| crystal | symmetry | method | rms displacement along one axis at 298 K (Sr) [Å] | rms displacement along one axis at 298 K (La) [Å] | rms displacement along one axis at 298 K (O) [Å] |
|---|---|---|---|---|---|
| Sr2La2O5 | Cmce | r2SCAN meta-GGA | 0.088 | 0.073 | 0.100 |